Calculated properties

- CuGeNO in Pmc21, (110) surface, 8.4 Å film: PBEsol+D3(BJ) computed band gap E_g 0.00 eV
- Mg₃TiNi₄ in P4/mmm, #123: HSE06 hybrid DFT computed band gap E_g 0.00 eV
- Ba4Zn2In in R-3m, (10-11) surface, 4.9 Å film: DFT (PBEsol) computed band gap E_g 0.00 eV
- PdIn2 in I4/mcm, (100) surface, 6.5 Å film: HSE06 hybrid DFT computed band gap E_g 0.00 eV
- Sr₄Mg₃Zn₂ (110) in C2/m, #12, slab thickness = 4.3 Å: HSE06 hybrid DFT computed band gap E_g 0.00 eV
- Sn3Se4 in R-3m: r2SCAN meta-GGA computed band gap E_g 0.00 eV
- ScRu4Sn6 in I-42m, (001) surface, 14.6 Å film: HSE06 hybrid DFT computed band gap E_g 0.00 eV
- Np (100) in P4/nmm, #129, slab thickness = 6.8 Å: HSE06 hybrid DFT computed band gap E_g 0.00 eV; vs experimental value: bulk Np (β, P4/nmm): band gap = 0 eV (metallic, no gap)
- YZn₂Ge₂ (001) in Cmcm, #63, slab thickness = 6.0 Å: HISS computed band gap E_g 0.00 eV
- SrS3 in Aea2, (010) surface, 16.1 Å film: LAK computed band gap E_g 1.75 eV
- Ta₅Mn₄Rh (101) in P4/mmm, #123, slab thickness = 11.8 Å: r2SCAN meta-GGA computed band gap E_g 0.00 eV
- IrRh₅Co₈ in C2, #5: HSE06 hybrid DFT computed band gap E_g 0.00 eV
- Cs₄RbCuSb₂ (10-10) in R-3m, #166, slab thickness = 9.1 Å: HSE12 computed band gap E_g 0.27 eV
- YAsTe in Pnma, (001) surface, 8.0 Å film: DFT-LDA computed band gap E_g 0.00 eV
- CrP₂, film, in (100) orientation,, thickness of about 7 Å, with substitution of the outermost Cr by W: DFT-LDA computed band gap E_g 0.00 eV
- ordered Cu₃VS₂Te₁.₅Se₀.₅ in Cm, #8: r2SCAN meta-GGA computed band gap E_g 0.76 eV
- NbMo₃Co₃ in P-6m2, #187: DFT (PBEsol) computed band gap E_g 0.00 eV
- La₃NiSi₃ (010) in Imm2, #44, slab thickness = 6.5 Å: r2SCAN meta-GGA computed band gap E_g 0.00 eV
- Y₅PtZn₄ (101) in P4/mmm, #123, slab thickness = 10.4 Å: HSE06 hybrid DFT computed band gap E_g 0.00 eV
- Co2Se3, (0001) film, about 10 Å thick, with Cr for the outermost Co: HSE06 hybrid DFT computed band gap E_g 0.00 eV
- NaSe in P6₃/mmc, #194: HSE06 hybrid DFT computed band gap E_g 1.47 eV
- Ti₅Co₆Cu (001) in Immm, #71, slab thickness = 12.1 Å: PBEsol+DMFT computed band gap E_g 0.00 eV
- ordered Cs₀.₅Rb₀.₅BrF (100) in I4mm, #107, slab thickness = 6.2 Å: HSEsol+SOC computed band gap E_g 2.33 eV
- MgLaPd2Ge2 in P-3m1, (10-10) surface, 11.2 Å film: HSE06 hybrid DFT computed band gap E_g 0.00 eV
- BaN₃Cl (010) in P2₁/m, #11, slab thickness = 6.7 Å: HSE06 hybrid DFT computed band gap E_g 5.30 eV
- SnGe5 in P21/m, (010) surface, 8.2 Å film, hydrogen-capped: r2SCAN meta-GGA computed band gap E_g 1.11 eV
- ordered CsK₀.₅Rb₀.₅Se₃ in Cm, #8: DFT-LDA computed band gap E_g 0.72 eV
- MnCo3Ga4 in P4/mmm, (110) surface, 3.9 Å film: HSE06 hybrid DFT computed band gap E_g 0.00 eV
- Y6Al2C in Fm-3m, (111) surface, 11.1 Å film: HSE06 hybrid DFT computed band gap E_g 0.00 eV
- Mo₂C (110) in Pnnm, #58, slab thickness = 10.4 Å: DFT (PBEsol) computed band gap E_g 0.00 eV; vs experimental value: bulk MoC0.5 (alloy, β, hexagonal, P63/mmc): band gap = 0 eV (a metal, no gap)
- MgAgSn (110) in F-43m, #216, slab thickness = 9.1 Å: MS-B86bl computed band gap E_g 0.00 eV
- Sr₂TeBr₂ in R-3m, #166, atomically thin sheet, number of layers: 3: HSE06+D3 (remark: doubtful: the cell may not be fully relaxed) computed band gap E_g 3.72 eV